Calculated properties

crystal	system	theory	remark	WF [eV]
Nb2WMoS6Se2	sheet, +0.75% biaxial strain in its plane	DFT (LDA)	-	6.11
VSnSe4	sheet	DFT-PBEsol	-	5.42
GeBiGaTe₄	ultrathin sheet, at the lattice parameters of GeBiSbTe₄	rev-vdW-DF2	doubtful	4.82
IrAsI	sheet	DFT-PBE	doubtful	4.28
vanadium(III) oxide bromide	ultrathin sheet	BLYP	-	4.88
MoReSe₄	ultrathin sheet, in-plane ε_xx = ε_yy = +1%	DFT-PBEsol	-	4.34
ordered VS₁.₅Se₀.₅	ultrathin sheet, at the lattice parameters of Mo₂S₃Se	DFT (LDA)	doubtful	5.99
zirconium pentatelluride	ultrathin sheet, in-plane ε_xx = ε_yy = +0.8%	DFT (LDA)	doubtful	4.71
MoReS4	sheet	DFT-PBEsol	-	4.50
tungsten(IV) sulfide	ultrathin sheet	vdW-DF-C09	doubtful	5.65
HfSnSe₄	ultrathin sheet	DFT (LDA)	-	5.99
WSO₆	ultrathin sheet	DFT-PBEsol	doubtful	9.16